Computed values

Crystal; Case; Theory; Remark; ²⁷Al Fermi contact coupling A_iso [MHz]; Axial part b of the aluminum-27 hyperfine interaction (A∥ = A_iso + 2b) [MHz]
alpha-Al2O3; defect pair of the hydrogen interstitial and gallium on the aluminum site, charge 0, spin 1/2, about C3 symmetry, nucleus: Al with 6 O at 1.85 to 1.98 Å, 3.67 Å from the atom with the most spin, mean of 3 alike, the lower in isotropic coupling's size of 2 such; r²SCAN on HSE06 geometries; "this charge is never the stable one; the isotropic part lacks core polarization"; 2.38; 0.57